DFT (r2SCAN) predicts that H interstitial defect in a-In-Ga-Sn-Zn-O (In:Ga:Sn:Zn = 2:1:1:2 at.) (mean over O sites with In2Ga1Zn1 coordination) (remark: a learned potential made the glass; not checked against measurements) has a relative energy with respect to the average oxygen site, charge +1 of 0.03 eV.
DFT (r2SCAN) predicts that interstitial H in a non-crystalline In-Sn-Zn mixed oxide (In:Sn:Zn = 3:1:2 by moles of metal) (mean over O sites with In2Sn1Zn1 coordination) (remark: a learned potential made the glass; not checked against measurements) has a relative energy with respect to the average oxygen site, charge +1 of 0.12 eV.